Computed values

Task: estimate the r2SCAN result for Nb5Mn in Cmmm.
Answer: lowest q = 0 optical phonon frequency ν_opt (minus sign if imaginary) 130.7 cm⁻¹

Task: estimate the LC-ωPBE result for MgBeZn2S4 in P3m1.
Answer: lowest q = 0 optical phonon frequency ν_opt (minus sign if imaginary) 61.02 cm⁻¹